First-principles data

Formula & Case & Theory & Remark & Charge transition level above the a-InGaZnO₄ VBM for +1 → +2, at the fixed geometry of the initial charge state [eV] & Mass-weighted displacement ΔQ between charge states +2 and +1 [amu^½ Å] \\
\hline
an O vacancy near the interface of amorphous SiO2 on amorphous InGaZnO4 & 2.2 Å into the amorphous InGaZnO4 from interface 2, at a site bonded to 1 Ga + 2 Zn & DFT-HSE06 & one site in one model; one charge is only metastable; the glass itself may hold the carrier; the defect moves or rebonds away from this site; not converged with the cell's size; an unsure charge correction; a lower structure may be missing; this method missed its lab check; includes rebonding & 0.59 & 39.2 \\